First-principles data

formula & case & functional & remark & core-level Zn 2p3/2 binding energy (from the vacuum level of the adsorbate-free surface, calibrated to one measured line) [eV] \\
\hline
amorphous InGaZnO4 with 6.9 OH per nm² & surface Zn atom (bonded to 3 O, and to I of the adsorbate; 0.8 Å below the adsorbate-free surface's top heavy atom) beside reacted SiH2I2 (split into SiH2 (on O), I (on Zn) and I (on In)), coverage 0.86 per nm² & HSE06 ΔSCF on r2SCAN+rVV10 geometries & its lab check passed, but had no case like this; one small patch, and a learned potential made the glass; the surface is metastable, as it has a lower form; its calibration, in a metal, may not carry over; other products may be lower & 1026.48 \\